First-principles data

Task: estimate the r2SCAN on r2SCAN+rVV10 geometries result for a C atom (in CH2O2; bonded to H and 2 O, and to C of the surface) of reacted HCOOH (turned into C2H5O2 (with CH3 from the slab, on Si)) on amorphous SiO2 with 2.1 OSiMe3 and 2.1 OH per nm² (surface coverage 0.69 nm⁻²) (remark: one small patch, and a learned potential made the glass; the surface is metastable, as it has a lower form; other products may be lower).
Answer: ground-state partial charge on C from Bader analysis 1.08 e, Bader charge on C in the core-hole state, including the charge of the hole -0.07 e and extra electrons in the adsorbate's Bader volumes with the core hole relative to the ground state (overestimate of charge transfer) 0.68

Q: What does r2SCAN on r2SCAN+rVV10 geometries give for a C atom (in C3H9HfO3; bonded to 3 H and O; one of 3 alike) of the adsorbed product of the step Si-H* + Hf(OMe)4 → Si-Hf(OMe)3* + MeOH on H-covered Si(100)-p(2×1) with all dimers doubly occupied (one H per dimer Si) (surface coverage 0.85 nm⁻²) (remark: the product may have lower forms)?
A: The ground-state partial charge on C from Bader analysis is 0.53 e, the Bader charge on C in the core-hole state, including the charge of the hole is -0.52 e, the extra electrons in the adsorbate's Bader volumes with the core hole relative to the ground state (overestimate of charge transfer) is 0.16 and the range (max − min) of C 1s shifts over like atoms in the initial-state approximation is 0.10 eV.

Q: What does r2SCAN on r2SCAN+rVV10 geometries give for a C atom (in CHF; bonded to H and F, and to 2 Ru of the surface) of reacted CF (turned into CHF (with H from the slab, on Ru)) on Ru(0001), with a full layer of H in fcc hollows (coverage 0.99 per nm²) (remark: other products may be lower)?
A: The ground-state partial charge on C from Bader analysis is 0.22 e, the Bader charge on C in the core-hole state, including the charge of the hole is -0.42 e and the extra electrons in the adsorbate's Bader volumes with the core hole relative to the ground state (overestimate of charge transfer) is 1.03.

Task: estimate the r2SCAN on r2SCAN+rVV10 geometries result for a C atom (bonded to 3 H and C; one of 2 alike) of intact adsorbed AlMe2(OiPr) on amorphous HfO2 with a surface OH density of 6.7 nm⁻² (surface coverage 0.84 nm⁻²) (remark: one small patch, and a learned potential made the glass).
Answer: ground-state partial charge on C from Bader analysis 0.00 e, Bader charge on C in the core-hole state, including the charge of the hole -1.09 e, extra electrons in the adsorbate's Bader volumes with the core hole relative to the ground state (overestimate of charge transfer) 0.11 and range (max − min) of C 1s shifts over like atoms in the initial-state approximation 0.09 eV